Formula  Symmetry  Method  Remark  Result
La5In4Al  P4/mmm  r²SCAN  -  R at λ = 450 nm 61 %; R at λ = 550 nm 61 %; R at λ = 633 nm 56 %; R at λ = 650 nm 57 %
CuGa2O10Se3  Pmna  r2SCAN+U  -  mean-field ordering temperature 8.3 K; paramagnetic Curie temperature θ_p 8.3 K; energy width of the spin-wave spectrum 8.6 meV
CuMg2  I4/mcm  r²SCAN  -  average Mg Bader charge 1.28 e; average Cu Bader charge -2.56 e
ScTaMn4  R3m  r²SCAN  -  interband imaginary permittivity ε″ at 3 eV 18; interband imaginary permittivity ε″ at 5 eV 9.8
Pt3MnSb8  R-3  r²SCAN  -  magnetic moment per atom 0.00 μB/atom
PtTeBr2  P-1  r2SCAN+rVV10  -  in-plane effective electron mass m*_e,∥ 0.41 m₀; DOS effective mass m_d* of the conduction band 0.63 m₀; effective conduction band density of states (300 K) 1.3e+19 cm^-3; CB1–CB2 separation 0.22 eV; effective mass of holes 1.1 m₀; hole effective mass parallel to the layers 1.2 m₀
cubic perovskite CaKF3  -  r²SCAN  -  second-order elastic constant C11 126 GPa; second-order elastic constant C12 19.3 GPa; second-order elastic constant C44 17.7 GPa
HfAgBa2S5  Cmc21  r2SCAN+rVV10  -  mean Ag Bader volume 20.9 Å3; mean Ba Bader volume 25.3 Å3; mean Hf Bader volume 12.7 Å3; mean S Bader volume 27.9 Å3
MnNa2Ge2S6  Cc  r²SCAN  -  barycentre of the filled part of the S 3p band referenced to the valence band edge E_v -2.43 eV
Pd5GeSi  P4/mmm  r²SCAN  -  mean Pd Bader volume 16.2 Å3; mean Ge Bader volume 14.0 Å3; mean Si Bader volume 9.8 Å3
AlZn6CuBa2  R-3m  r²SCAN  metallic, and in good metals electrons carry most of the heat  bulk modulus divided by modulus of rigidity 2.07; v_l 3.94 km s⁻¹; S-wave velocity V_S 2.14 km s⁻¹; v_m 2.38 km s⁻¹; Debye characteristic temperature 254 K; amorphous limit of the lattice thermal conductivity 0.59 W/(m K)
Ga4Au4La3  Immm  r²SCAN  -  ΔH_f -0.81 eV/atom
RuO5P  C2/c  r²SCAN  -  K_0 88 GPa
TmFe2Ge2  I4/mmm  r²SCAN  -  perceptual lightness L* 74; redness (a*) 3; b* 7; CIELAB chroma C* 7
HfLaAs2  R-3m  r²SCAN  -  density of states at the Fermi level 0.40 per eV per atom
C12H12BN8Tl  P-1  r2SCAN with spin–orbit coupling  -  spin-splitting energy ΔE (VB) 0.00 meV; spin-splitting coefficient α_VB 0.00 eV Å; spin splitting of the conduction band 0.00 meV; spin-splitting coefficient α_CB 0.00 eV Å